{"formula": "TaNb2P3", "sg": "P-3m1", "xc": "PET-OMAD-S (machine-learned potential)", "remark": "without LO-TO splitting", "highest optical phonon frequency at Γ [cm^-1]": 377}
{"formula": "AlGa3Zn2O8", "sg": "R-3m", "xc": "SevenNet-0 (machine-learned potential)", "bulk modulus B [GPa]": 169}
{"formula": "LiNaSe", "sg": "F-43m", "xc": "PBE0@PBE", "calculated smallest direct gap [eV]": 4.042}
{"formula": "MoZrN2", "sg": "P-3m1", "case": "+1.5% isotropic strain within the (0001) plane", "xc": "DFT (r2SCAN)", "remark": "doubtful", "N(E) within ~0.2 eV of E_F [states/eV per atom]": 0.332}
{"formula": "Hf4Ti3N7", "sg": "C2/m", "xc": "PET-OMAD-S (machine-learned potential)", "bulk modulus B [GPa]": 258}
{"formula": "NiCo5Pd2", "sg": "P3m1", "xc": "DFT (LDA)", "density ρ [g cm⁻³]": 10.46, "avg. NN distance r_NN [Å]": 2.426, "lattice parameter along the a axis [Å]": 2.532, "cell parameter along the c axis [Å]": 16.18, "average Ni-site bond length (12 nearest neighbors) [Å]": 2.515}
{"formula": "Tl2BiSbTe4", "sg": "C2/m", "xc": "PET-MAD-S 1.6 (machine-learned potential)", "wavenumber of the lowest-lying optical phonon at the Brillouin zone centre (negative if imaginary) [cm^-1]": 34.61}
{"formula": "Na4AsBr", "sg": "I4/mmm", "case": "-3% isotropic strain within the (001) plane", "xc": "DFT-PBE", "energy difference ΔE with respect to the unstrained lattice [meV per atom]": 8.598, "mean in-plane stress (negative in compression) [GPa]": -1.428}